First-principles data

Calculations on Li substituting for Ga in β-gallium oxide (4-fold O-coordinated Ga site, mean distance 1.84 Å, total magnetic moment 2 μB for q = 0 and 1 μB for q = -1) with r2SCAN (remark: the host also self-traps holes; such energies were too low in their lab check) yield an E_opt (vertical), hole photoionization to the valence band from charge 0 of 1.44 eV.

With HISS, we obtain for W substituting for Si in zinc-blende Si0.5Ge0.5 (F-43m, no. 216) (chemically ordered alloy, total spin moment of 2 μ_B in the 0 charge state and 1 μ_B in the -1 charge state) (remark: the same atoms are lower as another defect; the spin is unsure; such values missed their lab check) a vertical electron photoionization energy of the defect in charge state -1 of 0.06 eV and a vertical photoluminescence energy for hole capture at charge -1 of 1.29 eV.

Calculations on Mn in an interstitial position in diamond cubic silicon (spin state with total moment 4 μB for defect charge +1 and 3 μB for defect charge 0) with HISS (remark: such values missed their lab check) yield a vertical electron photoionization energy of the defect in charge state 0 of 0.14 eV and a vertical photoluminescence energy for hole capture at charge 0 of 1.28 eV.

Calculations on a defect pair of Al substituting for Zn and an O vacancy in InGaZnO4 (IGZO) (P2/m, no. 10) (ordered cation arrangement, at the O site with 3 In and 1 Zn nearest neighbours, mean distance 2.12 Å, net magnetization 1 μB in charge state +2 and 0 μB in charge state +1, metastable structure in charge state +1) with HSE06 (remark: one charge is never the lowest (negative U); the pair isn't bound at some charges; such energies were too low in their lab check) yield a vertical electron photoionization energy of the defect in charge state +1 of 1.49 eV and a vertical photoluminescence energy for hole capture at charge +1 of 1.53 eV.

Calculations on Re on Zr's site in monoclinic ZrO2 (P21/c) (net spin 2 μB at charge -1 and 1 μB at charge -2, in a metastable form at charge -1) with HSE06 (remark: one charge is never the lowest (negative U); the spin is unsure; such energies were too low in their lab check) yield a vertical electron photoionization energy of the defect in charge state -2 of 1.48 eV.

Calculations on a defect pair of H in an interstitial position and H in an interstitial position in monoclinic hafnium oxide (spin state with total moment 0 μB for defect charge +2 and 1 μB for defect charge +1) with HSE06 (remark: one charge is never the lowest (negative U); the pair isn't bound at some charges; such energies were too low in their lab check) yield a vertical electron photoionization energy of the defect in charge state +1 of 1.37 eV.

With HISS, we obtain for N in an interstitial position in low quartz (silica) (total magnetization (μB): 0 for q = -1, 1 for q = -2, metastable minimum for q = -1) (remark: a lower electronic state was found; one charge is never the lowest (negative U); such values missed their lab check) a vertical electron photoionization energy of the defect in charge state -2 of 5.22 eV and a vertical photoluminescence energy for hole capture at charge -2 of 3.76 eV.

Calculations on F substituting for C in 4H-silicon carbide (C(h) site, total magnetization 1 μ_B (q = 0) and 0 μ_B (q = -1), metastable structure at q = 0) with r2SCAN (remark: such energies were too low in their lab check) yield a vertical electron photoionization energy of the defect in charge state -1 of 0.58 eV and a vertical photoluminescence energy for hole capture at charge -1 of 2.03 eV.

Calculations on Tc substituting for Ga in wurtzite gallium nitride (P6_3mc, no. 186) (spin state with total moment 1 μB for defect charge +1 and 0 μB for defect charge 0) with r2SCAN (remark: such energies were too low in their lab check) yield a vertical electron photoionization energy of the defect in charge state 0 of 0.85 eV and a vertical photoluminescence energy for hole capture at charge 0 of 1.52 eV.

With r2SCAN, we obtain for Ir on Ge's site in diamond-cubic Ge (Fd-3m) (net spin 1 μB at charge 0 and 0 μB at charge -1) (remark: the spin is unsure; one charge would lose its carrier to a band; such energies were too low in their lab check) a vertical electron photoionization energy of the defect in charge state -1 of 0.18 eV and a vertical photoluminescence energy for hole capture at charge -1 of 0.27 eV.

Calculations on an O vacancy in A-lanthanum oxide (at the O site with 4 La neighbors (average distance 2.39 Å), spin moment 1 μB in the -1 charge state and 2 μB in the -2 charge state, with the -1 charge state in a metastable structure) with HISS (remark: one charge is never the lowest (negative U); the spin is unsure; such values missed their lab check) yield a vertical electron photoionization energy of the defect in charge state -2 of 1.26 eV.

Calculations on an O vacancy in α-alumina (spin state with total moment 1 μB for defect charge -1 and 0 μB for defect charge -2) with DD-r2SCAN (remark: one charge is never the lowest (negative U); a lower electronic state was found; such values missed their lab check) yield a vertical electron photoionization energy of the defect in charge state -2 of 2.64 eV and a vertical photoluminescence energy for hole capture at charge -2 of 7.51 eV.